Crystal & Symmetry & Method & Remark & net magnetization [μB/atom] \\
\hline
O3-VNaO$_2$ & - & DFT-PBEsol & not the ground state & 0.50 \\
Zn$_2$Fe$_4$Cs$_2$O$_7$ & P4$_2$/mnm, no. 136 & PBE+U & - & 0.00 \\